Computed values

With PBE0, we obtain for SnN3Cl in P21/m a calculated VBM–CBM gap of 3.76 eV.

Calculations on Sn2Ge5C in R3m with HSE06 yield a calculated VBM–CBM gap of 0.00 eV.

With BEEF-vdW, we obtain for Ti3Si in I4/mmm (on the lattice of Ti3Ge) a calculated VBM–CBM gap of 0.00 eV.

With r2SCAN+SOC, we obtain for Ge3As4 in I-43d a calculated VBM–CBM gap of 0.00 eV.

Calculations on Ca3Al2As4 in C2/c with MN12-SX yield a calculated VBM–CBM gap of 1.92 eV.

With mTASK, we obtain for In4GaP4As in I-4m2 (at 1 GPa) a calculated VBM–CBM gap of 1.71 eV.

Calculations on K2PdSe2 in Immm with DSH yield a calculated VBM–CBM gap of 2.16 eV.

With HSE06+D3, we obtain for CS2 in Cmce (at 6 GPa) a calculated VBM–CBM gap of 2.86 eV.

Experiment gives unstrained ZnS (2H, P63mc) a band gap of 3.91 eV (2 K, gap at Gamma). Calculations on wurtzite ZnS in P63mc (+4.5% shear strain between [0001] and [11-20]) with DD-r2SCANH yield a calculated VBM–CBM gap of 3.82 eV.

Calculations on Li2SnGeSe3S in Cm (+0.8% biaxial strain in the (100) plane) with HSE06 yield a calculated VBM–CBM gap of 2.23 eV.

As measured, unstrained Fe (Im-3m) has a band gap of 0 eV (a metal, no gap). Calculations on hcp Fe in P63/mmc (-0.75% biaxial strain in the (11-20) plane) with HSE06 yield a calculated VBM–CBM gap of 0.00 eV.

Calculations on ZrVNb2N4 in Pmm2 with HSEsol+SOC yield a calculated VBM–CBM gap of 0.00 eV.